Simulation summary

According to GGA-PBEsol, diffusion of the Si vacancy along the coincidence interface of Si-terminated CoSi2(111) with N-terminated WC-type TaN(0001) (matched at 7:12 surface cells, rotated by 10.9°, TaN strained by -2.2% and -2.2%) (remark: the same calculation in r2SCAN missed its lab check; an idealized interface; a lower structure may exist; the clean interface may be only metastable) has a segregation energy from the same defect in bulk CoSi2 (negative if bound) of -1.67 eV.
At the r²SCAN level, RhSi (space group P21/c) (r2SCAN structure, axes a < b < c) shows a mean Fermi velocity of 3.90 ×10⁵ m/s.
According to HSE06 on r2SCAN geometries, an In atom (bonded to 5 O; to 6 O without the defect; 2.48 Å from the defect) at an O vacancy holding two H (charge 0; as two H on metals; the missing O was bonded to 3 In and 1 Zn; nearest metals In at 2.1 Å, Zn at 2.3 Å, In at 2.5 Å, In at 2.6 Å and Zn at 3.4 Å) in non-crystalline In–Ga–Zn oxide with [In]:[Ga]:[Zn] = 1:1:2 (remark: such values missed their lab check, which had only other elements; a learned potential made the glass; includes a lasting rearrangement of the glass) has a quadrupole coupling C_Q of ¹¹⁵In of 211 MHz.
At the r2SCAN on HSE06 geometries level, a C-on-O substitution (CO) in monoclinic Ga2O3 (charge +3, spin 1/2, on the O site with 3 Ga at a mean 1.91 Å, about C1 symmetry, nucleus: Ga with 5 O at 1.90 to 2.01 Å, 3.41 Å from the atom with the most spin) (remark: this charge is never the stable one) shows a quadrupole coupling eQVzz/h of ⁶⁹Ga of 30.2 MHz and a net spin on the atom (in its Voronoi cell) of 0.006 electrons.
According to LAK + Boltzmann transport with a constant mean free path, HfCuGa (space group P63/mmc) (r2SCAN structure) (remark: the same calculation in r2SCAN missed its lab check; the lattice has imaginary phonons at 295 K in one or more functionals) has an ordinary weak-field Hall coefficient at 295 K (negative if electron-like) (field along a) of 1.05 ×10⁻¹⁰ m³/C, an ordinary weak-field Hall coefficient at 295 K (negative if electron-like) (field along c) of 4.38 ×10⁻¹⁰ m³/C and an ordinary weak-field Hall coefficient at 295 K (negative if electron-like) (averaged over directions) of 2.16 ×10⁻¹⁰ m³/C.
At the rev-vdW-DF2//r2SCAN+rVV10 level, the reaction Al(py)2* + 3 F* → Al vacancy + AlF3(py)2(g) (py = pyridine) at a top Al atom (originally bonded to 2 O and 2 F) on a-Al2O3 with an areal fluorine density of 7.2×10¹⁴ cm⁻² (1.11 nm² cell) (remark: not checked against measurements; a state may be metastable; crowded by its periodic images; one patch of a glass that a learned potential made; the surface is metastable, as it has a lower form) shows a desorption energy of the etch product of 2.65 eV.
According to RPBE//r2SCAN+rVV10, the etch step (*Si)(*SiH)SiF2 + HF(g) → (*Si)SiF3 + *SiH2 (HF breaking the Si-Si chain bond; once the site has reacted with 1 HF) on Si(110) with a monolayer of H (one on each outermost Si atom) (1.25 nm² cell) (remark: not checked against measurements) has an adsorption energy before reaction (negative if bound) of -0.10 eV, a reaction energy (from the separated reactants to the product) of -0.12 eV and a reaction energy (from the separated reactants to the product, at the best site found) of -0.17 eV.
At the r2SCAN+rVV10 level, HBr adsorbed on an amorphous HfO2 surface carrying 6.7 F per nm² (coverage 0.84 per nm², intact) (remark: one small patch, and a learned potential made the glass; the surface is metastable, as it has a lower form; at best metastable, as a reacted form is lower in r2SCAN+rVV10; a bond of the surface opens) shows a deformation energy of the surface of 0.48 eV, a deformation energy of the adsorbate of 0.22 eV, an interaction energy of the deformed adsorbate and surface of -1.35 eV, a nonlocal dispersion term of the adsorption energy of -0.15 eV, a zero-point energy change on adsorption of 0.03 eV and a highest harmonic wavenumber of the adsorbate of 1307 cm-1.
At the PBEsol ΔSCF on r2SCAN+rVV10 geometries level, a surface Zn atom (bonded to 4 O; 1.7 Å below the adsorbate-free surface's top heavy atom) beside intact adsorbed SiH3(NiPr2) on clean amorphous InGaZnO4 (coverage 0.86 per nm²) (remark: its lab check passed, but had no case like this; one small patch, and a learned potential made the glass; partly dissociated, with a bond stretched by over 18%; its calibration, in a metal, may not carry over; at best metastable, as a reacted form is lower; a bond of the surface opens) shows a core-level Zn 2p3/2 binding energy (from the vacuum level of the adsorbate-free surface, calibrated to one measured line) of 1027.09 eV.
According to r²SCAN, Al-doped 4H-SiC (P6₃mc, 3.0×10²¹ cm⁻³, 6.25% of Si sites substituted) (periodic array of neutral dopants, site beside 4 C (hexagonal), at the undoped r2SCAN lattice, site symmetry 3m, no spin-orbit coupling) (remark: not checked against measurements; another form is close in energy, and other methods may prefer it; the mass is rough, as the band is strongly mixed) has a band velocity relative to the undoped band's (corrected for the array's band folding, at the Fermi surface) of 0.81.
According to HSE, a Nb-on-Si substitution (NbSi) in β-Si3N4 (net spin 1 μB at charge 0 and 2 μB at charge -1) has a transition level above valence band (0/-1) of 3.90 eV and a transition level below conduction band (0/-1) of 1.87 eV.
According to LDA + Landauer transport, the Σ11 (113) twin boundary in B20 CoSi (remark: the same calculation in r2SCAN missed its lab check on pure metals' clean boundaries; sensitive to the cell, as the crystal has few channels; its magnetic state is unsure) has a specific resistance of 32.3 fΩ m², a mean electron reflection probability of 71.7 % and a Landauer conductance per area of 0.02222 ×10¹⁵ S/m².